Calculated properties

1. Pt3Pd7 (C2/m): r2SCAN mean density of states in a window of roughly ±0.2 eV centred on E_F 1.804 states/eV per atom
2. (11-20)-oriented NbAu2 surface (P6/mmm), thickness t = 11.6 Å: HISS mean density of states in a window of roughly ±0.2 eV centred on E_F 0.711 states/eV per atom
3. CoNi2, slab cut parallel to the (0001) plane, approximately 12 Å thick, {111} in cubic notation: MVS mean density of states in a window of roughly ±0.2 eV centred on E_F 1.140 states/eV per atom, spin polarisation near the Fermi level -76.05 %, highest spin magnetic moment among all atomic sites 1.925 μ_B
4. V3W6Cr2, slab cut parallel to the (110) plane, thickness t ≈ 8 Å (ordered-cell indices), Mo substitution at the outermost Cr sites: vdW-DF3-opt2 mean density of states in a window of roughly ±0.2 eV centred on E_F 0.814 states/eV per atom
5. (010)-oriented Si3C2Ge surface (Cm), thickness t = 6.2 Å: PBEsol mean density of states in a window of roughly ±0.2 eV centred on E_F 0.237 states/eV per atom
6. Ti3Sb (I4/mcm), (101) surface, 9.3 Å film: r2SCAN mean density of states in a window of roughly ±0.2 eV centred on E_F 0.971 states/eV per atom
7. (101)-oriented HfTa4Nb5 surface (P4/mmm), thickness t = 12.9 Å: v2-sregTM mean density of states in a window of roughly ±0.2 eV centred on E_F 1.201 states/eV per atom
8. (10-10)-oriented Zr6ZnSb2 surface (P-62m), thickness t = 6.6 Å: HSE06 mean density of states in a window of roughly ±0.2 eV centred on E_F 0.992 states/eV per atom
9. RuZn2Si, slab cut parallel to the (10-10) plane, thickness t ≈ 10 Å (ordered-cell indices), Fe substitution at the outermost Ru sites: HSE06 mean density of states in a window of roughly ±0.2 eV centred on E_F 0.236 states/eV per atom, spin polarisation near the Fermi level -10.04 %, highest spin magnetic moment among all atomic sites 2.700 μ_B
10. (100)-oriented Ti5PtZn2 surface (I4/mmm), thickness t = 7.6 Å: PBEsol mean density of states in a window of roughly ±0.2 eV centred on E_F 1.424 states/eV per atom
11. Sc2HfGe2 (P4/mbm): r2SCAN mean density of states in a window of roughly ±0.2 eV centred on E_F 0.813 states/eV per atom
12. Zr4Zn3Al (P4/mmm), (110) surface, 10.8 Å film: r2SCAN+SOC mean density of states in a window of roughly ±0.2 eV centred on E_F 0.946 states/eV per atom
13. TiPd2In (P63/mmc): PBEsol mean density of states in a window of roughly ±0.2 eV centred on E_F 0.395 states/eV per atom, G_Hill 45.44 GPa, aggregate Young's modulus Y (VRH) 124.0 GPa, C11 228.8 GPa, C12 131.8 GPa, C13 98.54 GPa
14. (010)-oriented Ir6Zn5Ge surface (Cmmm), thickness t = 19.1 Å: r2SCAN mean density of states in a window of roughly ±0.2 eV centred on E_F 0.403 states/eV per atom
15. Hf2SiAsTe2 (P-4m2), 2D slab, 1-layer: HSE06+D3(BJ) mean density of states in a window of roughly ±0.2 eV centred on E_F 0.183 states/eV per atom
16. (11-20)-oriented NiAgF2 surface (R-3m), thickness t = 7.3 Å: PBEsol (remark: doubtful) mean density of states in a window of roughly ±0.2 eV centred on E_F 0.368 states/eV per atom, spin polarisation near the Fermi level -72.97 %